Computed values

Nb10Sn7 in P-31m by r²SCAN => Nb–Sn nearest-neighbor distance 2.72 Å, shortest Nb–Nb bond length 2.82 Å
ordered CuSe0.5S0.5 in P-4m2 by r²SCAN => Cu–S nearest-neighbor distance 2.23 Å, Cu–Se nearest-neighbor distance 2.36 Å
C14H24Cu2O18 in P-1 by r2SCAN+rVV10 => H–O nearest-neighbor distance 0.97 Å, H–C nearest-neighbor distance 1.08 Å, C–O nearest-neighbor distance 1.25 Å, shortest C–C bond length 1.38 Å, Cu–O nearest-neighbor distance 1.94 Å
Ti2S3 in R-3 by r²SCAN => Ti–S nearest-neighbor distance 2.45 Å
Mn12O7F17 in P1 by r2SCAN+U => Mn–O nearest-neighbor distance 1.82 Å, Mn–F nearest-neighbor distance 1.94 Å
RbI2Br in Pnma by r2SCAN+rVV10 => shortest I–I bond length 2.83 Å, I–Br nearest-neighbor distance 2.88 Å, Rb–Br nearest-neighbor distance 3.48 Å
ordered MgGa0.5Al1.5 in R-3m by r²SCAN => Ga–Al nearest-neighbor distance 2.67 Å, Mg–Al nearest-neighbor distance 3.14 Å
TlMgFe2Cl8 in P-1 by r2SCAN+U+rVV10 => Fe–Cl nearest-neighbor distance 2.22 Å, Mg–Cl nearest-neighbor distance 2.50 Å, Tl–Cl nearest-neighbor distance 3.53 Å
Li4MnAlO6 in C2 by r2SCAN+U => Mn–O nearest-neighbor distance 1.88 Å, Al–O nearest-neighbor distance 1.89 Å, Li–O nearest-neighbor distance 1.99 Å
Cs5S3 in I4/m by r2SCAN+rVV10 => shortest S–S bond length 2.13 Å, shortest Cs–Cs bond length 3.31 Å, Cs–S nearest-neighbor distance 3.39 Å
La2InBi5 in Cmmm by r2SCAN+rVV10 => In–Bi nearest-neighbor distance 3.33 Å, shortest Bi–Bi bond length 3.46 Å, La–Bi nearest-neighbor distance 3.46 Å
MnFe3B4 in Pmm2 by r²SCAN => shortest B–B bond length 1.78 Å, Fe–B nearest-neighbor distance 2.16 Å, Mn–B nearest-neighbor distance 2.16 Å
Ag5Mn3Cl16 in Cm by r2SCAN+U+rVV10 => Mn–Cl nearest-neighbor distance 2.27 Å, Ag–Cl nearest-neighbor distance 2.48 Å
Ba2MgSn in Fm-3m by r²SCAN => Ba–Mg nearest-neighbor distance 3.70 Å, Ba–Sn nearest-neighbor distance 3.70 Å
C7H8N4 in P2_12_12 by r2SCAN+rVV10 => C–H nearest-neighbor distance 1.08 Å, C–N nearest-neighbor distance 1.32 Å
PrP5O14 in P2_1/c by r²SCAN => P–O nearest-neighbor distance 1.46 Å, Pr–O nearest-neighbor distance 2.43 Å